Ge23Se (P1), far pair | DFT-r2SCAN (remark: doubtful: the cells may differ in a second way, such as a distortion that only some of them made, so their differences needn't come from the stated change) | pair interaction energy (negative = attractive) -0.505 eV
Pd2AgZn (Fm-3m, cubic) | DFT-r2SCAN | lattice parameter a 6.221 Å
stannite Cu2CdSiTe4 (I-42m, tetragonal) | TM | computed minimum vertical band gap 0.625 eV
MgFe2 (P6_3/mmc, hexagonal), (10-10)-oriented surface, 8.3 Å thick film | DFT-r2SCAN | computed VBM–CBM gap 0.00 eV
CaOCl (C2/m, monoclinic), nanosheet, 3 layers thick | DFT (LDA) | computed VBM–CBM gap 2.92 eV
La2Sc2N2O3 (Cm, monoclinic) | DFT-HSE06 | E_mix (ref. La4N2O3 and Sc4N2O3, both C2/m) 118.2 meV per atom
Sc4RhGa3 (P4/mmm), (110) surface, 4.7 Å film | DFT-PBEsol | computed VBM–CBM gap 0.00 eV
Ca2PbBr6, substitutional chlorine on the bromine site (next to 1 Ca and 2 Pb) in a sheet, 1 of 18 replaced | HSEsol | computed maximum gap around the Fermi energy 4.437 eV | computed E_gap (HOMO-LUMO) 4.437 eV
K2NiCl5 (I4mm, tetragonal) | DFT (LDA) | atomic volume 23.9 A^3/atom
Ba5Au2Ga (Fmmm, orthorhombic), substitutional copper on the gold site, 1 of 8 replaced | BEEF-vdW | mean density of states in a window of roughly ±0.4 eV centred on EF 1.044 states/eV per atom
La2CrO6 (C2/c, monoclinic), (001)-oriented surface, 8.0 Å thick film | optB88-vdW | electron affinity χ 2.86 eV
KCaSbI6 (P312, trigonal), (11-20)-oriented surface, 3.9 Å thick film | DFT-r2SCAN | ionisation energy 6.34 eV
Co2GaGe (Fm-3m), neutral Ga vacancy, 32-atom cell | DFT (LDA) | mean density of states in a window of roughly ±0.4 eV centred on EF 0.668 states/eV per atom | degree of spin polarisation around EF 11.18 % | M_tot per cell 6.538 μ_B | largest atomic spin magnetic moment 0.436 μ_B
zinc-blende cadmium selenide (F-43m, cubic), substitutional titanium on the cadmium site, 1 of 16 replaced | GAM | M_tot per cell 1.927 μ_B | largest atomic spin magnetic moment 1.538 μ_B
TaNbMoP3 (P3m1, trigonal), substitutional tellurium on the phosphorus site (next to 3 Nb and 3 Ta), 1 of 12 replaced | DFT-r2SCAN | lattice parameter a 3.332 Å | c 9.882 Å | average of the 6 shortest interatomic distances from the doping site 2.681 Å | relative change in mean atomic volume 2.908 %
Mg2Cd5STe6 (Cm, monoclinic), substitutional selenium on the tellurium site (site 5 of 6), 1 of 12 replaced | MS1 (remark: doubtful: it includes the strain energy of another functional's geometry) | substitutional energy -0.38 eV